Simulation summary

r2SCAN + SOC gives Li7N2Cl (R-3m) a hole-band spin splitting of 0.00 meV, a valence-band spin-splitting strength αv of 0.00 eV Å, a spin splitting ΔCB of 0.00 meV and a CB spin-splitting coefficient α of 0.00 eV Å. r2SCAN + SOC predicts that K2CuMgCl5 (Cmc21) has a hole-band spin splitting of 55 meV, a valence-band spin-splitting strength αv of 0.43 eV Å and a spin splitting ΔCB of 0.00 meV.